Computed values

At the DFT-r2SCAN level, Sc₄SiTe₃ in R3̄m shows a bulk modulus of 67 GPa. At the r2SCAN+rVV10 level, Bi8Se9 in R-3m shows a transmittance of daylight through a film 10 nm thick of 17 %, a plasmonic quality −ε1/ε2 at 633 nm of 0.00, a reflectance at 633 nm of 47 % and a contrast of the reflectance between polarisations at 633 nm of 5 points. According to r2SCAN+rVV10, TlAgCdTe₃ in Cm has a shear modulus of 12 GPa and a Young's modulus of 33 GPa. At the DFT-r2SCAN level, SrRhBi₂ in Cmcm shows a calculated band gap of 0.00 eV. At the r2SCAN+rVV10 level, the 2H-cadmium iodide(101̄3) surface shows a surface energy of 0.21 J/m2. At the DFT-HSE06 level, CuMg₂InSe₄ in Cm shows a calculated band gap of 1.04 eV. According to DFT-r2SCAN, the Mg₇Tl₂(21̄1̄1) surface in P3̄1m has a work function of 3.73 eV. At the r2SCAN+U, with HSE06's ε∞ level, Na₂FeAlSi₄O₁₂ in C2 shows a highest vibration at Γ, with the longitudinal shift of 1169 cm⁻¹. At the r2SCAN+rVV10 level, Sr₂SnSe₄ in Ama2 shows a shear modulus of 17 GPa and a Young's modulus of 43 GPa. According to r2SCAN with independent particles and HSE06's gap, at long wavelengths, Ba2WO5 in Pnma has a long-wave birefringence by independent particles of 0.036 and a long-wave refractive index by independent particles of 2.06. According to DFT-r2SCAN, YTiO₃F in C2/m has an energy of formation of -3.75 eV/atom. At the DFT-HSE06 level, Ba2InO3Cl in P4/nmm shows a calculated least direct gap of 4.10 eV. According to r2SCAN+rVV10, CdAlSbSe in I212121 (temperature: 300) has a lattice thermal conductivity in its best direction at 300 K by the Boltzmann equation in r2SCAN of 1.94 W/(m K), a mean lattice thermal conductivity with one isotope of each element at 300 K by the Boltzmann equation in r2SCAN of 1.74 W/(m K), a share of the heat-carrying phonons' scattering that is by four-phonon collisions at 300 K by the Boltzmann equation in r2SCAN of 26.3 %, a free path beyond which half of the heat is carried at 300 K by the Boltzmann equation in r2SCAN of 98.8 nm, a lattice thermal conductivity along a at 300 K by the Boltzmann equation in r2SCAN of 1.54 W/(m K) and a lattice thermal conductivity along b at 300 K by the Boltzmann equation in r2SCAN of 1.94 W/(m K). According to PBEsol, with HSE06's band energies, Rb3Ag3P2 in R-3m has an acoustic phonons' share of the holes' resistance, to the nearest 5% of 5 %, a momentum relaxation time of holes of 6 fs, a hole mobility along c, where the crystal is tetragonal, trigonal or hexagonal of 6 cm²/(V s), a hole mobility from full matrix elements, along the best axis of 8 cm²/(V s), a size of the Seebeck coefficient with 10¹⁸ holes per cm³, by that model of 600 μV/K and a holes' density-of-states mass on HSE06's bands of 2.09 mₑ. At the r2SCAN0 level, grossite calcium dialuminate shows a calculated band gap of 7.02 eV. According to DFT-r2SCAN, ScHf in Pmma has a bulk modulus of 79 GPa. At the DFT-r2SCAN level, Sc₃Sb₂Se in Immm shows a spin polarisation of the current, negative for the minority spin of 0.00 %, a lowest plasma frequency of any direction of 3.53 eV, a highest plasma frequency of any direction of 3.81 eV, a resistivity times mean free path of 22.2 10⁻¹⁶ Ω m², a resistivity times mean free path, along the best axis of 21.0 10⁻¹⁶ Ω m² and a resistivity times mean free path, along the worst axis of 23.0 10⁻¹⁶ Ω m². According to DFT-r2SCAN, Ga₃AlN₄ in Pm has a lattice thermal conductivity in its best direction at 300 K by the Boltzmann equation in r2SCAN of 164.85 W/(m K) and a rise in the lattice thermal conductivity in r2SCAN at 300 K with one isotope of each element of 7.8 %. At the r2SCAN+rVV10 level, Hf₂NbIn in Cmcm shows a width of the hyperbolic range of photon energy of 0.00 eV, a chroma C* of 2, a lightness L* of 75, a redness a* of 2, a yellowness b* of -1 and a least plasma energy over polarisations of 2.86 eV. According to derived from AMSET without the carriers' screening of phonons (r2SCAN's bands fitted to HSE06's, with spin-orbit coupling), and from the phonons' Boltzmann equation (r2SCAN+rVV10), MgZn₂Se₃ in Cc has a peak figure of merit with electrons at 600 K for the lattice scaled from 300 K of 0.0438. According to DFT-r2SCAN, Ag2HgSiTeS3 in Cm has a net moment of 0.00 μB/atom. According to DFT-r2SCAN, CuInSnSe₄ in I4̄ has a shear modulus of 18 GPa and a Young's modulus of 46 GPa. According to DFT-r2SCAN, CaMg2Ga2Sn2 in Immm has a bulk modulus of 50 GPa. At the DFT-r2SCAN level, NdRh₃H₆ in Cm shows an energy of formation of -0.34 eV/atom. According to DFT-r2SCAN, Sc₂Cu₅Al₅ in P6̄m2 has a volume of 14.9 Å³/atom. According to DFT-r2SCAN, the (211) surface of CoAl2 in Fd-3m (no spin) has a surface energy of 2.04 J/m2. Experimentally, Mg2SnO4 (Fd-3m) has a density of 4.74 g/cm³. At the DFT-HSE06 level, inverse spinel magnesium orthostannate in Imma shows a calculated least direct gap of 4.53 eV, a density of 4.77 g/cm³ and an energy above competing phases of 10 meV/atom. At the DFT-HSE06 level, strontium copper tellurate in I4/m shows a calculated least direct gap of 3.68 eV. At the r2SCAN+D4 level, PtIrTe3 in R-3m shows a volume of 23.8 Å³/atom. At the Boltzmann equation in r2SCAN level, BaCaGe in Pnma shows a share of the lattice thermal conductivity that is tunnelling between modes in r2SCAN at 300 K of 7.50 %, a ratio of the best direction's lattice thermal conductivity to the worst's at 300 K by the Boltzmann equation in r2SCAN of 1.21, a lattice thermal conductivity in its worst direction at 300 K by the Boltzmann equation in r2SCAN of 1.23 W/(m K), a mean width of the phonons, as a share of their frequency, in r2SCAN at 300 K of 2.3 % and a mean lattice thermal conductivity at 300 K by the Boltzmann equation in r2SCAN of 1.35 W/(m K). According to DFT-r2SCAN, the (10-1) surface of two-layer pseudowollastonite (CaSiO3) in C2/c has an ionization energy of 7.08 eV. According to the bands' velocities (r2SCAN, with PBEsol's spin-orbit correction), Sc2HfN3 in Immm (spin-orbit: if heavy) has a plasma energy in r2SCAN, with any correction for spin-orbit coupling of 5.70 eV.